Relaxed structures from a DFT study of interstitial H near the interface of nitrided SiO2 on Si0.75Ge0.25(110) strained to Si

They can include metastable forms and reference structures, such as a clean host or a free molecule. Learned potentials proposed many of the starting structures, and made any amorphous part.

A periodic cell (Ge24H5N8O68Si131, charge +1), relaxed in r2SCAN:
236
Lattice="10.8886 0 0 0 11.5491 0 -0.7137 -0.4219 31.6983" pbc="T T T"
Si 1.359 7.773 0.483
Si 2.532 5.641 0.658
Si 7.777 1.774 0.849
Si 7.964 5.512 0.911
Si 6.692 7.49 0.886
Si 2.821 9.542 0.861
Si 6.558 11.348 0.905
Si 7.962 9.454 1
Si 1.248 11.347 0.966
Si 2.345 1.885 1.062
Si 6.524 3.693 1.131
Si 1.079 3.859 1.083
Ge 10.795 7.607 2.558
Si 9.327 1.78 2.696
Si 3.792 5.718 2.718
Si 9.324 5.694 2.812
Ge 5.314 7.535 2.847
Si 3.792 1.742 2.92
Si 10.603 3.755 2.932
Si 3.971 9.502 2.872
Si 9.351 9.512 2.877
Si 5.237 11.43 2.858
Si 10.725 11.414 2.868
Ge 5.108 3.738 2.981
Si 1.151 7.568 4.643
Si 7.966 1.806 4.659
Si 2.506 5.667 4.694
Si 6.635 3.744 4.81
Si 1.15 3.751 4.784
Si 7.989 5.678 4.769
Si 6.613 7.552 4.837
Ge 2.528 9.5 4.773
Ge 7.977 9.502 4.829
Si 1.1 11.409 4.834
Si 6.601 11.463 4.767
Ge 2.477 1.782 4.873
Si 3.918 5.643 6.618
Si 10.666 7.598 6.576
Ge 9.278 1.786 6.679
Si 5.306 3.747 6.739
Ge 10.706 3.749 6.748
Si 9.329 5.68 6.702
Si 5.247 7.581 6.741
Si 3.932 9.521 6.723
Si 5.301 11.425 6.74
Si 10.664 11.401 6.749
Ge 3.909 1.813 6.827
Si 9.321 9.504 6.8
Si 1.366 7.604 8.3
Ge 2.581 5.602 8.616
Ge 1.136 -0.115 8.706
Si 7.948 1.799 8.681
Si 1.142 3.705 8.721
Si 6.599 3.717 8.685
Ge 7.955 5.68 8.661
Si 6.562 7.609 8.701
Si 2.598 9.545 8.662
Si 7.958 9.497 8.724
Si 6.611 11.422 8.7
Si 2.523 1.824 8.774
H 0.429 7.627 9.596
Si 9.3 1.796 10.621
Ge 5.23 3.736 10.644
Si 3.884 5.699 10.613
Si 5.238 7.596 10.644
Si -0.213 -0.111 10.686
Ge 5.223 -0.128 10.679
Si 3.83 1.808 10.712
Si -0.179 3.681 10.659
Ge 9.297 5.605 10.692
Si 3.846 9.468 10.658
Si 9.25 9.577 10.695
Si 10.48 7.632 10.968
Ge 2.485 5.66 12.545
Si 1.16 -0.118 12.599
Si 7.94 1.795 12.554
Si 1.137 3.687 12.598
Si 6.568 3.678 12.612
Si 6.531 7.601 12.604
Si 2.526 9.531 12.608
Si 6.556 -0.077 12.681
Si 2.524 1.786 12.671
Ge 7.893 5.651 12.689
Si 1.145 7.633 12.698
Ge 7.924 9.525 12.696
Ge 9.27 1.802 14.529
Si -0.25 3.744 14.484
Si 5.213 3.662 14.512
Ge 3.918 5.655 14.517
Si 3.889 9.561 14.544
Ge -0.183 -0.146 14.57
Si 3.841 1.765 14.649
Si 9.323 5.665 14.603
Si -0.238 7.596 14.611
Si 5.244 7.646 14.553
Si 5.273 -0.109 14.672
Si 9.304 9.5 14.66
Si 1.088 3.73 16.373
Si 6.522 3.693 16.424
Si 2.485 5.595 16.398
Si 6.654 7.667 16.438
Si 2.403 1.818 16.541
Ge 7.893 5.643 16.534
Ge 1.271 7.622 16.46
Si 2.574 9.6 16.482
Si 1.091 -0.131 16.585
Ge 7.918 1.789 16.559
Si 6.573 -0.196 16.695
Si 8.061 9.521 16.666
Si 3.913 5.645 18.207
Si 5.213 7.568 18.237
Si 5.203 3.722 18.329
Si -0.173 3.782 18.323
Si 9.419 5.707 18.347
Si -0.027 7.514 18.41
Si 3.733 1.793 18.469
Si 9.33 1.877 18.475
Si 3.794 9.386 18.487
Si -0.264 -0.068 18.562
Si 5.062 -0.098 18.576
Si 9.464 9.39 18.639
O 0.959 3.982 19.52
O 6.331 4.016 19.531
H 8.462 1.941 19.683
O 3.184 5.857 19.666
O 5.973 7.45 19.688
O 2.726 8.905 19.661
O 0.727 0.222 19.839
O 9.039 5.944 19.957
N 0.637 7.096 20.007
O 8.609 9.045 20.008
O 5.626 0.42 20.088
N 3.154 1.427 20.126
Si 1.841 8.076 20.77
Si 1.658 1.052 20.863
Si 10.27 6.344 20.986
Si 4.615 1.301 21.063
Si 1.047 3.918 21.15
Si 6.002 4.051 21.132
O 4.955 2.856 21.342
Si 3.438 5.691 21.264
Si 5.914 7.145 21.274
O 0.88 2.344 21.492
N 5.185 5.558 21.545
Si 8.536 8.47 21.535
O 1.101 9.253 21.612
O 2.511 4.422 21.67
N -0.229 4.88 21.818
O 7.416 7.33 21.768
O 7.341 3.578 21.927
N 2.813 7.17 21.925
O 9.831 7.58 21.95
O 2.011 0.124 22.122
O 5.125 8.317 22.077
O 8.295 9.772 22.431
O 4.672 0.658 22.533
O 8.237 0.915 22.554
Si 1.707 10.232 22.742
Si 7.806 2.438 23.016
Si 3.804 8.14 23.001
O 3.076 9.553 23.279
Si 10.015 4.502 23.389
Si 8.041 11.043 23.373
O 9.182 3.101 23.589
Si 5.509 0.775 23.916
O 8.996 5.66 23.868
O 0.652 10.434 23.911
O 6.473 2.125 23.951
O 6.531 11.061 23.972
O 0.494 4.471 24.27
O 4.244 7.574 24.455
O 9.052 10.885 24.615
O 6.765 6.86 24.721
O 4.407 0.697 25.108
Si -0.335 10.64 25.141
Si 8.172 6.178 25.169
Si 5.348 6.987 25.492
Si 0.943 5.202 25.633
O 0.806 6.837 25.583
O 4.845 5.524 25.905
O 9.062 7.327 25.874
O 0.066 0.423 25.973
O 2.408 4.655 26.051
H 7.89 5.063 26.081
O -0.19 9.325 26.083
Si -0.348 7.735 26.349
Si 4.138 -0.064 26.511
O 4.952 10.111 26.495
O -0.224 4.782 26.68
Si 3.848 4.69 26.828
O 5.564 7.742 26.922
O 2.608 11.089 26.923
O 4.652 3.291 27.039
Si -0.424 0.823 27.46
O 8.975 0.184 27.605
Si 5.626 9.191 27.627
O 4.749 0.807 27.721
O -0.431 2.404 27.704
O 7.146 9.704 27.837
O -0.237 7.444 27.94
Si -0.17 3.953 28.048
Si 4.856 2.296 28.302
O 3.604 5.329 28.304
Si 1.899 10.754 28.355
O 0.614 0.161 28.524
O 1.506 9.206 28.608
Si 8.212 10.673 28.554
O 1.285 4.184 28.692
O 9.627 4.561 29.076
O 4.822 9.238 29.065
O 6.211 2.294 29.189
Si 0.723 7.885 29.154
O 9.349 9.729 29.21
O 3.643 2.697 29.278
Si 2.345 5.23 29.327
O 1.8 6.733 29.466
O 2.967 11.07 29.55
O 7.454 -0.009 29.691
O 8.618 2.396 29.972
Si 7.277 1.531 30.169
Si 4.013 10.027 30.244
Si 9.147 3.845 30.439
H 2.71 0.979 30.722
N -0.089 8.033 30.684
Si 9.684 9.345 30.737
Si 3.44 3.099 30.827
N 2.665 4.65 30.914
O 8.094 4.803 31.208
O 3.146 9.076 31.247
O 4.986 10.911 31.184
N 2.628 1.734 31.398
O -0.497 3.51 31.39
H 5.072 7.104 31.401
O 8.301 8.93 31.44
O -0.563 10.664 31.448
O 4.889 3.339 31.483

A periodic cell (Ge24H5N8O68Si131, charge -1), relaxed in r2SCAN:
236
Lattice="10.8886 0 0 0 11.5491 0 -0.7137 -0.4219 31.6983" pbc="T T T"
Si 1.349 7.784 0.488
Si 2.544 5.661 0.669
Si 7.785 1.787 0.857
Si 7.983 5.523 0.925
Si 6.71 7.502 0.896
Si 2.829 9.544 0.864
Si 6.568 11.355 0.916
Si 7.983 9.465 0.999
Si 1.265 11.356 0.969
Si 2.364 1.895 1.075
Si 6.536 3.711 1.135
Si 1.097 3.87 1.091
Ge 10.825 7.612 2.552
Si 9.356 1.793 2.692
Si 3.803 5.731 2.729
Si 9.341 5.71 2.82
Si 3.806 1.752 2.931
Si 10.621 3.773 2.935
Ge 5.328 7.549 2.856
Si 3.977 9.514 2.871
Si 9.376 9.516 2.866
Si 5.249 11.441 2.864
Si 10.744 11.422 2.866
Ge 5.122 3.75 2.988
Si 7.998 1.813 4.65
Si 2.521 5.685 4.71
Si 1.154 7.574 4.665
Si 6.668 3.747 4.807
Si 1.167 3.77 4.789
Si 8.007 5.69 4.775
Si 6.63 7.563 4.849
Ge 2.54 9.503 4.783
Ge 7.999 9.513 4.823
Si 1.113 11.416 4.839
Si 6.63 11.48 4.761
Ge 2.486 1.793 4.883
Si 3.938 5.637 6.627
Si 10.689 7.603 6.569
Ge 9.299 1.792 6.685
Si 5.333 3.746 6.733
Si 9.333 5.703 6.715
Si 5.253 7.583 6.745
Si 3.946 9.529 6.727
Si 5.327 11.423 6.729
Ge 3.933 1.815 6.831
Ge 10.713 3.767 6.756
Si 9.329 9.494 6.803
Si 10.673 11.395 6.756
Si 1.419 7.619 8.189
Ge 2.584 5.617 8.587
Si 2.603 9.531 8.63
Si 7.954 1.797 8.686
Si 1.154 3.717 8.731
Si 6.609 3.717 8.692
Ge 7.968 5.676 8.684
Si 6.572 7.608 8.703
Si 7.975 9.491 8.733
Ge 1.147 11.421 8.716
Si 6.625 11.415 8.702
Si 2.518 1.823 8.765
H 0.49 7.618 9.617
Si 9.301 1.782 10.627
Ge 5.213 3.731 10.638
Si 3.863 5.696 10.602
Si 5.224 7.589 10.641
Si 3.825 9.461 10.643
Si -0.23 -0.138 10.678
Ge 5.212 -0.14 10.668
Si 3.821 1.796 10.704
Si -0.191 3.679 10.653
Ge 9.299 5.612 10.725
Si 9.255 9.536 10.72
Si 10.498 7.61 10.98
Si 7.917 1.781 12.549
Ge 2.469 5.667 12.539
Si 1.149 -0.141 12.591
Si 1.132 3.683 12.588
Si 6.543 3.664 12.616
Si 6.524 7.591 12.599
Si 2.512 9.501 12.603
Si 6.528 -0.085 12.684
Si 2.506 1.769 12.663
Ge 7.873 5.629 12.684
Si 1.109 7.623 12.719
Ge 7.905 9.526 12.684
Ge 9.26 1.79 14.518
Si 5.188 3.642 14.511
Si -0.26 3.734 14.475
Ge 3.898 5.641 14.512
Si 5.229 7.632 14.543
Si 3.867 9.544 14.543
Ge -0.199 -0.166 14.565
Si 9.313 5.657 14.59
Si -0.244 7.589 14.613
Si 5.243 -0.119 14.676
Si 3.814 1.752 14.651
Si 9.283 9.484 14.652
Si 1.07 3.722 16.372
Si 6.51 3.682 16.416
Si 2.465 5.59 16.401
Si 6.638 7.653 16.434
Si 2.378 1.806 16.539
Ge 7.885 5.632 16.529
Ge 1.247 7.614 16.478
Si 2.558 9.586 16.486
Si 1.072 -0.147 16.583
Ge 7.906 1.778 16.55
Si 6.557 -0.207 16.689
Si 8.046 9.509 16.662
Si 3.893 5.639 18.204
Si 5.199 7.559 18.23
Si 5.189 3.717 18.318
Si -0.19 3.774 18.319
Si 9.402 5.699 18.352
Si -0.035 7.5 18.419
Si 3.721 1.784 18.456
Si 9.317 1.865 18.468
Si 3.778 9.378 18.485
Si -0.276 -0.08 18.555
Si 5.053 -0.108 18.568
Si 9.448 9.377 18.633
O 0.942 3.97 19.528
O 6.313 4.007 19.534
H 8.458 1.926 19.685
O 3.176 5.852 19.676
O 5.955 7.442 19.692
O 2.729 8.898 19.688
O 0.709 0.215 19.847
O 9.026 5.932 19.972
N 0.625 7.083 20.028
O 8.6 9.041 20.02
O 5.613 0.414 20.091
N 3.143 1.431 20.127
Si 1.832 8.064 20.776
Si 1.649 1.046 20.855
Si 10.258 6.334 20.992
Si 4.603 1.296 21.056
Si 5.989 4.045 21.129
Si 1.037 3.907 21.151
Si 3.427 5.682 21.268
Si 5.9 7.139 21.272
O 4.95 2.846 21.362
O 0.875 2.334 21.506
Si 8.526 8.459 21.536
N 5.174 5.551 21.556
O 1.088 9.238 21.626
O 2.499 4.415 21.68
N -0.237 4.869 21.829
O 7.398 7.326 21.776
O 7.333 3.579 21.929
N 2.8 7.158 21.941
O 9.813 7.564 21.966
O 2.014 0.115 22.113
O 5.113 8.31 22.084
O 8.291 9.758 22.447
O 4.663 0.65 22.531
O 8.225 0.909 22.547
Si 1.701 10.229 22.737
Si 7.798 2.433 23.008
Si 3.792 8.132 23.004
O 3.064 9.546 23.288
Si 10.009 4.49 23.393
Si 8.034 11.039 23.37
O 9.174 3.088 23.591
Si 5.502 0.771 23.908
O 6.469 2.12 23.949
O 8.987 5.643 23.88
O 0.645 10.452 23.903
O 6.526 11.058 23.973
O 0.484 4.459 24.283
O 4.239 7.577 24.464
O 9.047 10.901 24.614
O 6.763 6.865 24.722
O 4.405 0.7 25.106
Si -0.338 10.653 25.135
Si 8.17 6.183 25.172
Si 5.348 6.994 25.495
Si 0.941 5.206 25.635
O 0.802 6.842 25.572
O 4.851 5.529 25.908
O 9.062 7.338 25.861
O 0.069 0.433 25.968
O 2.413 4.667 26.044
H 7.885 5.083 26.102
O -0.19 9.332 26.067
Si -0.348 7.744 26.341
Si 4.142 -0.055 26.514
O 4.956 10.12 26.495
O -0.22 4.796 26.691
Si 3.85 4.696 26.83
O 5.571 7.753 26.922
O 2.611 11.101 26.918
O 4.65 3.294 27.034
Si -0.419 0.832 27.458
O 8.98 0.196 27.595
Si 5.633 9.203 27.631
O 4.755 0.819 27.717
O -0.422 2.414 27.694
O 7.155 9.716 27.83
O -0.24 7.459 27.929
Si -0.158 3.961 28.057
Si 4.862 2.307 28.308
O 3.613 5.337 28.302
Si 1.907 10.761 28.354
O 0.623 0.172 28.516
O 1.509 9.212 28.581
Si 8.218 10.688 28.555
O 1.305 4.182 28.681
O 9.645 4.567 29.086
Si 0.724 7.897 29.147
O 4.828 9.246 29.062
O 6.223 2.306 29.18
O 9.364 9.751 29.199
O 3.651 2.709 29.279
Si 2.353 5.237 29.331
O 1.8 6.738 29.43
O 2.978 11.073 29.542
O 7.454 0.01 29.679
O 8.624 2.408 29.962
Si 7.281 1.546 30.182
Si 4.019 10.03 30.252
Si 9.164 3.848 30.453
H 2.726 0.995 30.727
N -0.083 8.047 30.666
Si 9.695 9.362 30.732
Si 3.452 3.115 30.835
N 2.676 4.667 30.911
O 8.114 4.81 31.213
O 3.142 9.074 31.229
O 4.994 10.912 31.184
N 2.638 1.751 31.398
O -0.473 3.496 31.384
H 5.098 7.117 31.403
O 8.295 8.964 31.408
O -0.54 10.678 31.433
O 4.906 3.355 31.475

A periodic cell (Ge24H5N8O68Si131, charge +1), relaxed in HSE06:
236
Lattice="10.8886 0 0 0 11.5491 0 -0.7137 -0.4219 31.6983" pbc="T T T"
Si 1.364 7.776 0.494
Si 2.53 5.644 0.667
Si 7.765 1.77 0.859
Si 7.965 5.51 0.918
Si 6.702 7.491 0.902
Si 2.824 9.543 0.876
Si 6.559 11.337 0.921
Si 7.972 9.45 1.025
Si 1.254 11.349 0.986
Si 2.347 1.89 1.064
Si 6.522 3.694 1.145
Si 1.078 3.862 1.092
Ge 10.8 7.606 2.567
Si 9.324 1.781 2.699
Si 3.79 5.721 2.725
Si 9.325 5.695 2.819
Si 3.795 1.744 2.921
Si 10.6 3.756 2.941
Ge 5.317 7.535 2.857
Si 3.974 9.502 2.885
Si 9.36 9.513 2.895
Si 5.237 11.431 2.868
Si 10.725 11.419 2.879
Ge 5.107 3.743 2.999
Si 7.965 1.807 4.66
Si 2.506 5.669 4.7
Si 1.151 7.567 4.653
Si 6.64 3.747 4.821
Si 1.151 3.755 4.788
Si 7.992 5.68 4.774
Si 6.615 7.551 4.848
Ge 2.527 9.502 4.782
Ge 7.976 9.504 4.84
Si 1.098 11.411 4.842
Si 6.601 11.466 4.774
Ge 2.478 1.783 4.875
Si 3.921 5.643 6.62
Si 10.665 7.601 6.581
Ge 9.277 1.786 6.679
Si 5.309 3.75 6.745
Si 9.33 5.684 6.705
Si 5.246 7.582 6.747
Si 3.934 9.523 6.728
Si 5.304 11.426 6.745
Ge 3.912 1.815 6.829
Ge 10.706 3.751 6.751
Si 9.321 9.505 6.808
Si 10.663 11.401 6.754
Si 1.367 7.607 8.303
Ge 2.583 5.6 8.616
Ge 1.137 -0.114 8.708
Si 7.948 1.8 8.68
Si 1.142 3.704 8.724
Si 6.6 3.717 8.688
Ge 7.954 5.682 8.661
Si 6.561 7.613 8.704
Si 2.6 9.547 8.664
Si 7.957 9.499 8.727
Si 6.613 11.423 8.702
Si 2.524 1.825 8.775
H 0.423 7.634 9.592
Si 9.299 1.795 10.618
Ge 5.229 3.736 10.645
Si 3.885 5.701 10.611
Si 5.239 7.597 10.644
Si -0.214 -0.11 10.685
Ge 5.222 -0.127 10.678
Si 3.828 1.809 10.712
Si -0.178 3.677 10.66
Ge 9.298 5.603 10.691
Si 3.846 9.466 10.657
Si 9.25 9.58 10.694
Si 10.481 7.635 10.966
Si 7.941 1.795 12.547
Ge 2.483 5.661 12.541
Si 1.161 -0.118 12.595
Si 1.137 3.685 12.596
Si 6.57 3.675 12.61
Si 6.531 7.601 12.601
Si 2.525 9.533 12.603
Si 6.555 -0.074 12.679
Si 2.524 1.785 12.669
Ge 7.894 5.651 12.688
Si 1.146 7.636 12.696
Ge 7.922 9.528 12.693
Ge 9.27 1.802 14.52
Si -0.247 3.744 14.481
Si 5.214 3.659 14.506
Ge 3.921 5.655 14.509
Si 5.244 7.649 14.546
Si 3.89 9.563 14.534
Ge -0.182 -0.147 14.566
Si 3.843 1.764 14.643
Si 9.326 5.664 14.598
Si -0.24 7.597 14.604
Si 5.273 -0.108 14.667
Si 9.303 9.5 14.654
Si 1.092 3.728 16.367
Si 6.521 3.692 16.418
Si 2.485 5.593 16.388
Ge 1.274 7.623 16.45
Si 6.655 7.67 16.428
Si 2.406 1.818 16.53
Ge 7.914 1.787 16.546
Ge 7.893 5.644 16.527
Si 2.575 9.604 16.469
Si 1.096 -0.129 16.578
Si 6.568 -0.198 16.688
Si 8.06 9.523 16.657
Si 3.913 5.643 18.195
Si 5.208 7.568 18.22
Si 5.197 3.716 18.32
Si -0.174 3.783 18.311
Si 9.429 5.713 18.335
Si -0.022 7.519 18.404
Si -0.26 -0.061 18.55
Si 3.732 1.788 18.46
Si 9.332 1.878 18.454
Si 3.791 9.385 18.471
Si 5.056 -0.101 18.569
Si 9.468 9.396 18.622
O 0.939 3.982 19.52
O 6.323 4.007 19.518
O 2.725 8.906 19.642
H 8.47 1.936 19.665
O 3.185 5.859 19.65
O 5.96 7.454 19.671
O 0.716 0.242 19.832
O 9.054 5.941 19.942
N 0.64 7.103 19.998
O 8.613 9.057 19.988
O 5.615 0.412 20.08
N 3.151 1.42 20.113
Si 1.849 8.079 20.757
Si 1.656 1.058 20.856
Si 10.274 6.352 20.974
Si 4.609 1.297 21.052
Si 1.044 3.927 21.146
Si 5.993 4.045 21.116
Si 3.44 5.696 21.246
O 4.943 2.854 21.319
Si 5.913 7.143 21.253
O 0.893 2.353 21.491
N 5.184 5.557 21.523
Si 8.531 8.478 21.51
O 1.113 9.253 21.604
O 2.507 4.437 21.657
O 7.415 7.335 21.735
N -0.226 4.893 21.819
O 7.324 3.57 21.916
N 2.823 7.175 21.907
O 9.825 7.59 21.927
O 2.007 0.125 22.109
O 5.132 8.311 22.064
O 8.283 9.78 22.402
O 4.678 0.668 22.527
O 8.237 0.922 22.543
Si 1.717 10.232 22.732
Si 7.802 2.44 23.005
Si 3.813 8.141 22.985
O 3.088 9.555 23.256
Si 10.01 4.51 23.385
Si 8.045 11.047 23.352
O 9.173 3.112 23.57
Si 5.516 0.776 23.909
O 6.479 2.125 23.947
O 8.991 5.663 23.871
O 0.676 10.429 23.911
O 6.541 11.068 23.959
O 0.481 4.468 24.274
O 4.253 7.587 24.442
O 9.068 10.879 24.578
O 6.761 6.85 24.739
O 4.42 0.69 25.105
Si -0.33 10.625 25.125
Si 8.166 6.162 25.176
Si 5.34 6.997 25.492
Si 0.932 5.181 25.643
O 0.796 6.814 25.607
O 4.811 5.547 25.907
O 9.055 7.298 25.896
O 0.063 0.399 25.972
O 2.397 4.635 26.057
H 7.884 5.035 26.073
O -0.201 9.301 26.052
Si -0.357 7.72 26.356
Si 4.15 -0.053 26.517
O 4.986 10.139 26.525
O -0.227 4.748 26.689
Si 3.833 4.703 26.835
O 5.552 7.756 26.919
O 2.628 11.074 26.928
O 4.665 3.325 27.057
Si -0.418 0.798 27.46
O 8.985 0.158 27.61
Si 5.632 9.191 27.645
O 4.732 0.844 27.716
O -0.429 2.376 27.716
O 7.154 9.683 27.872
O -0.245 7.46 27.95
Si -0.173 3.926 28.058
Si 4.857 2.321 28.312
O 3.575 5.342 28.306
Si 1.916 10.739 28.356
O 0.63 0.142 28.514
O 1.517 9.195 28.613
Si 8.215 10.666 28.573
O 1.275 4.169 28.708
O 9.621 4.538 29.079
O 4.822 9.226 29.079
O 6.209 2.298 29.201
Si 0.718 7.887 29.164
O 9.348 9.734 29.243
O 3.65 2.722 29.29
Si 2.328 5.223 29.337
O 1.772 6.719 29.481
O 2.977 11.057 29.556
O 7.454 0.001 29.69
O 8.609 2.397 30.005
Si 7.27 1.533 30.18
Si 4.015 10.014 30.257
Si 9.142 3.847 30.453
H 2.703 0.985 30.719
N -0.082 8.039 30.7
Si 3.436 3.106 30.839
Si 9.69 9.346 30.764
N 2.659 4.654 30.925
O 8.093 4.812 31.215
O 4.994 10.883 31.201
O 3.142 9.076 31.262
N 2.619 1.738 31.395
O -0.506 3.522 31.408
H 5.089 7.115 31.415
O 4.876 3.338 31.51
O 8.313 8.928 31.472
O -0.556 10.661 31.473

A periodic cell (Ge24H5N8O68Si131, charge +1), relaxed in HSE06:
236
Lattice="10.8886 0 0 0 11.5491 0 -0.7137 -0.4219 31.6983" pbc="T T T"
Si 1.35 7.777 0.501
Si 2.516 5.645 0.657
Si 7.749 1.769 0.861
Si 7.951 5.512 0.915
Si 6.688 7.492 0.903
Si 2.809 9.544 0.879
Si 6.543 11.336 0.922
Si 7.958 9.45 1.022
Si 1.236 11.349 0.992
Si 2.328 1.891 1.062
Si 6.508 3.693 1.146
Si 1.061 3.865 1.091
Ge 10.786 7.608 2.594
Si 9.302 1.778 2.705
Si 3.78 5.726 2.699
Si 9.308 5.697 2.819
Si 3.778 1.747 2.917
Si 10.579 3.753 2.938
Ge 5.305 7.538 2.861
Si 3.955 9.501 2.89
Si 9.34 9.513 2.894
Si 5.216 11.431 2.868
Si 10.706 11.419 2.885
Ge 5.093 3.745 3.002
Si 2.475 5.675 4.648
Si 7.94 1.804 4.667
Si 1.12 7.574 4.702
Si 1.135 3.752 4.781
Si 6.621 3.752 4.83
Si 7.979 5.681 4.777
Ge 2.51 9.497 4.791
Ge 7.956 9.508 4.835
Si 1.081 11.407 4.847
Si 6.574 11.462 4.777
Ge 2.46 1.78 4.871
Si 6.598 7.55 4.856
Si 3.899 5.653 6.543
Ge 9.265 1.772 6.678
Ge 10.679 3.75 6.742
Si 9.314 5.698 6.707
Si 10.653 7.614 6.659
Ge 3.906 1.805 6.816
Si 5.279 3.752 6.753
Si 5.225 7.587 6.759
Si 3.894 9.511 6.751
Si 9.293 9.509 6.801
Si 5.283 11.406 6.755
Si 10.66 11.393 6.767
Ge 2.28 5.649 8.309
Si 1.083 7.675 8.626
Si 7.941 1.796 8.682
Si 1.111 3.635 8.735
Si 6.601 3.723 8.681
Ge 7.962 5.674 8.673
Si 6.567 7.604 8.706
Si 2.562 9.489 8.685
Si 7.958 9.503 8.734
Ge 1.152 11.421 8.72
Si 6.607 11.42 8.702
Si 2.545 1.805 8.77
H 3.506 5.822 9.436
Si 9.302 1.788 10.618
Si -0.179 7.636 10.63
Si -0.216 -0.119 10.678
Ge 5.235 -0.134 10.682
Si 3.832 1.795 10.721
Si -0.199 3.684 10.669
Ge 5.29 3.676 10.671
Ge 9.363 5.668 10.663
Si 5.308 7.655 10.69
Si 3.843 9.473 10.661
Si 9.318 9.518 10.661
Si 4.081 5.695 10.893
Si 1.17 -0.126 12.587
Si 7.969 1.779 12.558
Si 1.142 3.669 12.59
Si 6.635 3.678 12.629
Ge 2.442 5.676 12.593
Si 6.6 7.625 12.635
Si 1.115 7.658 12.597
Si 2.537 9.523 12.608
Si 6.589 -0.093 12.672
Si 2.533 1.776 12.675
Ge 7.954 5.666 12.656
Ge 7.999 9.535 12.668
Ge 9.299 1.794 14.528
Si -0.23 3.744 14.483
Si 5.242 3.661 14.501
Ge 3.948 5.657 14.523
Si 3.907 9.563 14.533
Ge -0.15 -0.148 14.572
Si 3.873 1.761 14.635
Si 9.353 5.671 14.587
Si -0.211 7.601 14.552
Si 5.269 7.656 14.55
Si 5.301 -0.116 14.659
Si 9.334 9.503 14.651
Si 1.118 3.726 16.363
Si 6.543 3.695 16.419
Si 2.502 5.597 16.394
Ge 1.287 7.626 16.419
Si 6.676 7.671 16.434
Si 2.437 1.819 16.526
Ge 7.933 1.786 16.546
Ge 7.917 5.647 16.514
Si 2.597 9.6 16.468
Si 1.126 -0.127 16.579
Si 8.083 9.524 16.649
Si 6.589 -0.199 16.685
Si 3.932 5.645 18.197
Si 5.227 7.569 18.224
Si 5.217 3.719 18.32
Si -0.152 3.783 18.306
Si 9.45 5.713 18.324
Si -0.002 7.52 18.387
Si -0.239 -0.061 18.546
Si 3.754 1.79 18.46
Si 9.353 1.878 18.452
Si 3.81 9.386 18.469
Si 5.076 -0.101 18.568
Si 9.488 9.395 18.614
O 0.958 3.984 19.518
O 6.34 4.013 19.52
O 2.743 8.91 19.641
H 8.496 1.938 19.666
O 3.202 5.858 19.651
O 5.97 7.458 19.678
O 0.73 0.242 19.833
O 9.072 5.944 19.93
N 0.658 7.107 19.986
O 8.629 9.055 19.977
O 5.631 0.412 20.081
N 3.167 1.419 20.11
Si 1.864 8.083 20.752
Si 1.67 1.06 20.855
Si 10.29 6.354 20.963
Si 4.624 1.298 21.05
Si 1.058 3.929 21.144
Si 6.005 4.048 21.117
Si 3.453 5.698 21.247
O 4.956 2.856 21.315
Si 5.926 7.144 21.26
O 0.907 2.356 21.488
N 5.197 5.558 21.527
Si 8.547 8.479 21.501
O 1.127 9.255 21.6
O 2.519 4.44 21.659
O 7.432 7.336 21.734
N -0.215 4.895 21.811
O 7.335 3.571 21.919
N 2.836 7.179 21.905
O 9.841 7.592 21.917
O 2.019 0.128 22.11
O 5.148 8.309 22.075
O 8.294 9.783 22.39
O 4.688 0.671 22.526
O 8.246 0.923 22.541
Si 1.728 10.234 22.73
Si 7.812 2.439 23.006
Si 3.822 8.142 22.987
O 3.099 9.557 23.255
Si 8.053 11.045 23.344
Si 10.016 4.514 23.377
O 9.184 3.113 23.566
Si 5.526 0.774 23.909
O 6.489 2.122 23.949
O 8.993 5.665 23.861
O 0.686 10.428 23.91
O 6.55 11.064 23.953
O 0.485 4.477 24.268
O 4.252 7.586 24.446
O 9.074 10.872 24.571
O 6.76 6.846 24.739
O 4.428 0.685 25.104
Si -0.325 10.623 25.121
Si 8.169 6.161 25.169
Si 5.34 6.994 25.494
Si 0.93 5.181 25.642
O 0.799 6.814 25.614
O 4.809 5.545 25.908
O 9.056 7.299 25.888
O 0.06 0.4 25.968
O 2.394 4.631 26.057
H 7.891 5.032 26.064
O -0.197 9.301 26.051
Si -0.358 7.721 26.356
Si 4.149 -0.056 26.516
O 4.983 10.134 26.527
O -0.235 4.745 26.681
Si 3.829 4.701 26.835
O 5.551 7.752 26.922
O 2.625 11.071 26.925
O 4.66 3.323 27.06
Si -0.425 0.796 27.455
O 8.979 0.153 27.606
Si 5.627 9.186 27.649
O 4.726 0.842 27.715
O -0.441 2.375 27.713
O 7.148 9.679 27.879
O -0.257 7.462 27.951
Si -0.185 3.925 28.052
Si 4.849 2.318 28.313
O 3.566 5.342 28.305
Si 1.909 10.738 28.352
O 0.624 0.142 28.509
O 1.508 9.194 28.615
Si 8.209 10.665 28.572
O 1.263 4.168 28.701
O 9.608 4.537 29.072
O 4.812 9.222 29.081
O 6.198 2.297 29.206
Si 0.706 7.888 29.166
O 9.345 9.736 29.244
O 3.638 2.717 29.288
Si 2.315 5.222 29.331
O 1.759 6.718 29.479
O 2.969 11.056 29.553
O 7.449 0.002 29.69
O 8.599 2.399 30.008
Si 7.261 1.532 30.183
Si 4.004 10.012 30.257
Si 9.129 3.852 30.448
H 2.682 0.982 30.716
N -0.095 8.038 30.704
Si 3.418 3.102 30.837
Si 9.678 9.345 30.765
N 2.642 4.65 30.918
O 8.078 4.815 31.21
O 4.982 10.884 31.199
O 3.129 9.079 31.265
N 2.598 1.736 31.391
O -0.518 3.534 31.405
H 5.068 7.116 31.421
O 4.854 3.335 31.515
O 8.296 8.927 31.466
O -0.573 10.66 31.479
